TlIn2(BO3)3 (C2/c)
functional: r2SCAN+rVV10, averaged at 300 K
avg. m_h*: 1.84 mₑ

Bi8Se9 (bismuth selenide) (R-3m)
functional: r2SCAN+rVV10
incompressibility: 35 GPa